DFT results

We ran r2SCAN on monoclinic LiOH·H2O in C2/m and found that its density ρ is 1.55 g/cm^3 and its cohesive energy E_c is 3.74 eV/atom. In experiments on it, the density is 1510 kg/m³ (monoclinic, 298 K).